1. rhombohedral LuLaO₂F₂ [R3̄m]: PBE formation energy -3.73 eV per atom
2. rhombohedral Mn₂Mg₃LiH₁₂ [R3̄m]: r²SCAN formation energy -0.18 eV per atom
3. tetragonal PbHgCs [I4̄]: r²SCAN formation energy -0.24 eV per atom
4. tetragonal AgTlF₆ [P4₂/m]: r²SCAN formation energy -1.54 eV per atom
5. tetragonal Bi₄IrI₂ [I4/m]: r2SCAN+rVV10 formation energy -0.17 eV per atom
6. trigonal ZrInSe₃ [P3̄m1]: r2SCAN+rVV10 formation energy -1.19 eV per atom
7. trigonal WBS [P3̄m1]: r2SCAN+rVV10 formation energy -0.45 eV per atom
8. rhombohedral Cd₂Mn₂KP₃ [R3m]: r2SCAN+rVV10 formation energy -0.42 eV per atom